Calculated properties

crystal & space group & system & functional & remark & result \\
\hline
W & Im-3m & free-standing 0.44 nm diameter [100] nanowire, 3 atoms per repeat & r2SCAN & magnetic here, unlike the bulk, perhaps spuriously & largest atomic magnetic moment 0.21 μB; lowest atomic magnetic moment (negative if opposed to the largest) -0.04 μB; net sum of the atomic magnetic moments (per 3-atom cell) 0.13 μB \\
zinc(II) selenide (ZnSe) & - & Mg replacing Zn, neutral, 1e20 defects/cm³, 300 K, relaxation-time approximation & HSE06 (partly with r2SCAN force constants) + T-matrix and Boltzmann transport & the same calculation in r2SCAN missed its lab check & phonon frequency (below which 50% of the heat is carried) 1.4 THz; phonon mean free path (below which 50% of the heat is carried) 92 nm \\
monoclinic ZrO$_2$($\bar{1}$11) hydroxylated to 4.5 bridged OH groups/nm² & - & Zr atom (in C9H17N2O3Zr; bonded to 2 N and 3 C, and to 2 O of the surface) of the adsorbed product of the step O-Zr(C5H5)(NMe2)2* + O3 → O-Zr(NMe2)2(C5H5O3)* (earlier: ZrCp(NMe2)3 binds at O-H and loses NMe2 as HNMe2), coverage 0.75 per nm² & PBEsol ΔSCF on r2SCAN+rVV10 geometries & its lab check passed, but had no case like this; its calibration, in a metal, may not carry over; the product may have lower forms; less sure for a transition metal in a compound & core-level Zr 3d5/2 binding energy (from the vacuum level of the adsorbate-free surface, calibrated to one measured line) 185.06 eV \\
formation of iPr-amd* and SiH* from SiHN(C(CH$_3$)(NCH(CH$_3$)$_2$))(CH(CH$_3$)$_2$)* on the CoSi$_2$(111) surface terminated by Si atoms & - & iPr-amd: N,N'-diisopropylacetamidinate & RPBE//rev-vdW-DF2 & - & activation barrier from the adsorbed reactant 0.79 eV \\